First-principles data

When Cr on Si's site in 4H-SiC in P63mc (4H polytype, charge -2, spin 2, on the quasi-cubic site of Si, about C3v symmetry, nucleus: C with 4 Si at 1.87 to 1.92 Å, 4.8 Å from the atom with the most spin, mean of 3 alike) is calculated with PBEsol on HSE06 geometries, the isotropic ¹³C hyperfine coupling a is 2.50 MHz, the axial ¹³C hyperfine coupling b (A∥ = a + 2b) is 0.21 MHz and the net spin on the atom (in its Voronoi cell) is 0.005 electrons.